DFT results

[HSE06 on r2SCAN geometries] Si in Fd-3m, Se on Si's site at the Lomer edge dislocation, Burgers vector 1/2⟨110⟩, line along ⟨110⟩, glide plane (001), core structure: 5/7 ring, one defect per 15.4 Å of line (remark: not checked against measurements; the crystal between the cell's cores is strongly sheared): thermodynamically stable defect charge state at the core, midgap Fermi level = 1 e, thermodynamically stable defect charge state in bulk, midgap Fermi level = 1 e, ε(+2/+1) − E_VBM,bulk at the core = 0.30 eV, ε(+1/0) − E_VBM,bulk at the core = 0.65 eV, charge transition level ε(+2/+1) in the bulk, relative to the VBM = 0.56 eV, charge transition level ε(+1/0) in the bulk, relative to the VBM = 0.92 eV
[HSE06 on r2SCAN geometries] InP in F-43m, S on P's site at the P core of the Lomer edge dislocation, Burgers vector 1/2⟨110⟩, line along ⟨110⟩, glide plane (001), core structure: 5/7 ring, one defect per 16.7 Å of line (remark: not checked against measurements; the crystal between the cell's cores is strongly sheared): thermodynamically stable defect charge state at the core, midgap Fermi level = 1 e, thermodynamically stable defect charge state in bulk, midgap Fermi level = 1 e